First-principles data

Within DFT-HSE06, a Cl atom occupying a F lattice site (Cl_F) (next to 6 K) in K2FrF3 (P-3m1, #164) (8.33% Cl substitution) is found to have a lattice constant a of 4.067 Å, a lattice constant c of 9.993 Å, a mean distance from the doped site to its 6 nearest neighbours of 2.967 Å and a change in volume per atom of 5.247 %.
The (110) surface of MgNi2Sb (Fm-3m) (4.3 Å film) was studied in r2SCAN+rVV10, where its work function equals 3.77 eV.
Within PET-OMAD-S (machine-learned potential), a neutral Mg monovacancy (V_Mg) in PtLaMg (P31m, #157) (vs. pure elements, 27 atoms/cell) is found to have a defect formation energy of 0.95 eV.
Within DFT (LDA), AlInGa2PSb3 (Pm) (remark: doubtful: it includes the strain energy of another functional's geometry) is found to have an energy of mixing from In2Ga2PSb3 and Al2Ga2PSb3 in the Amm2 structure of 5.361 meV/atom.